DFT results

Q: What does r2SCAN give for Co3RhAs4 (Pm, no. 6)?
A: The mean distance from Rh to its 10 nearest neighbours is 2.633 Å and the mean distance from Co to its 10 nearest neighbours is 2.580 Å.